Calculated properties

- wurtzite GaN in P63mc, Ta on Ga's site, charge +1, spin 1/2, about Cs symmetry, nucleus: Ga with 4 N at 1.94 to 1.98 Å, 3.31 Å from the atom with the most spin: PBEsol on HSE06 geometries (remark: the isotropic part lacks core polarization) A<sub>iso</sub>(⁶⁹Ga) 98.8 MHz, ⁶⁹Ga anisotropic hyperfine parameter b (A∥ = a + 2b) 3.98 MHz